Calculations on tetragonal platinum nickel palladium silicide Pt4NiPd3Si4 [I-42m] with mBEEF (remark: doubtful: it includes the strain energy of another functional's geometry) yield an energy of mixing from PtNiSi and PtPdSi in the P4/nmm structure of 9.713 meV/atom.